{"formula": "amorphous In-Ga-Zn oxide (In:Ga:Zn = 4:1:1)", "case": "In atom (neighbours O at 2.05, 2.12, 2.14 and 2.32 Å; nearest metal Zn at 3.21 Å; 1.99 Å from the defect) with the most spin in its sphere at an O vacancy (charge +1; the missing O was bonded to 3 In and 1 Zn; nearest metals In at 2.0 Å, In at 2.3 Å, Zn at 2.4 Å, In at 2.4 Å and Zn at 3.2 Å)", "xc": "HSE06 on r²SCAN geometries", "remark": "a learned potential made the glass; it may ionize in a larger cell; this form is never the stable one in HSE06", "atomic s spin population ρ_s in the PAW sphere [electrons]": 0.103, "p contribution to the atom's net spin in its projector augmented-wave (PAW) sphere [electrons]": 0.069, "atomic d spin population ρ_d within the PAW radius [electrons]": 0.009}